Computed values

## TiN-gated 1.8 nm HfO2 on 0.7 nm SiO2 IL (Ti ×1 in cap plane, N ×2 in O plane)
PBEsol rigid separation results
work of separation: 6.41 J/m²